| Crystal | Symmetry | System | Functional | Net moment [μB per atom] |
|---|---|---|---|---|
| CrNbTe₄ | - | nanosheet | GGA-PBE | 0.41 |
| VTi2ZrN4 | P2/m | - | PW91 | 0.10 |
| Mn3CoSi4 | R3 | -1% uniaxial strain along [0001] | GGA-PBE | 0.23 |
| Co2GeSi | P4/mmm | at 8 GPa | revTPSS | 0.25 |